Calculated properties

crystal; symmetry; functional; result
Cs5AgI4; I4/mmm; r2SCAN+rVV10; "electric field gradient (EFG) V_zz at silver nuclei 0.20 ×10²¹ V/m²; Ag-site field-gradient asymmetry parameter 0.00"
LaYZnIn; F-43m; DFT-r2SCAN; "spectral reflectance R(λ) at 450 nm 58 %; spectral reflectance R(λ) at 550 nm 55 %; spectral reflectance R(λ) at 633 nm 56 %; spectral reflectance R(λ) at 650 nm 56 %"
C14H11FN2OS; P-1; r2SCAN+rVV10 shifted to the HSE06 gap; "optical absorption edge at 1 μm⁻¹ (direct transitions only) 3.49 eV; calculated offset of the absorption onset above the band gap 0.18 eV; optical absorption edge at 10 μm⁻¹ (direct transitions only) 3.56 eV; direct absorption coefficient at 589 nm 0.00 per μm; photovoltaic efficiency limit of a 0.5 μm film from direct optical transitions 1.3 %"
TiV12Al3; Pmmm; DFT-r2SCAN; average volume per atom 14.0 Å³ per atom